{"formula": "gaseous AlMe2(iPr-amd)", "case": "name: (N,N'-diisopropylacetamidinato)dimethylaluminium", "xc": "ωB97X-D3(BJ)", "E_ZPE [eV]": 8.654}
{"formula": "gaseous Te(NEtMe)2⁺", "case": "doublet, cation of: bis(ethylmethylamido)tellurium", "xc": "ωB97X-D3(BJ)", "remark": "the ion is at best metastable", "E_ZPE [eV]": 6.062}
{"formula": "gaseous V(SiMe3)Cl3⁺", "case": "triplet, rearranged, cation of: trichloro(trimethylsilyl)vanadium", "xc": "ωB97X-D3(BJ)", "E_ZPE [eV]": 3.176}
{"formula": "gaseous W(CO)4(py)", "case": "name: tetracarbonyl(pyridine)tungsten", "xc": "ωB97X-D3(BJ)", "E_ZPE [eV]": 3.410}
{"formula": "gaseous TaO(OH)(OtBu)2", "case": "name: bis(tert-butoxo)(hydroxo)oxotantalum", "xc": "ωB97X-D3(BJ)", "E_ZPE [eV]": 7.327}
{"formula": "gaseous SeCl(OtBu)⁻", "case": "doublet, anion of: (tert-butoxo)chloroselenium", "xc": "ωB97X-D3(BJ)", "E_ZPE [eV]": 3.433}